First-principles data

AuScCa$_{2}$O$_{6}$ in Fm$\bar{3}$m
functional: r²SCAN+D3(BJ)
formation energy: -2.25 eV per atom

Pd2AgGa in P4/mmm
functional: r2SCAN meta-GGA
formation energy: -0.46 eV per atom

Be$_{4}$HgS$_{2}$Te$_{3}$ in R3m
functional: r2SCAN meta-GGA
formation energy: -0.49 eV per atom

Ga$_{4}$In$_{2}$NP$_{4}$As in P1
functional: DFT-LDA
formation energy: -0.32 eV per atom

BeCdSn2P4 in I-4, No. 82
functional: PBEsol+D3
remark: doubtful: it includes the strain energy of another functional's geometry
formation energy: -0.16 eV per atom

Zr$_{2}$Ta$_{4}$C$_{3}$ in P3m1
functional: r2SCAN meta-GGA
formation energy: -0.68 eV per atom

Zn$_{2}$Pt$_{2}$LaSr in P$\bar{3}$m1
functional: PET-OMat-S (machine-learned potential)
formation energy: -0.81 eV per atom

HgRb$_{2}$GeSe$_{4}$ in I$\bar{4}$2m
functional: rSCAN
formation energy: -0.83 eV per atom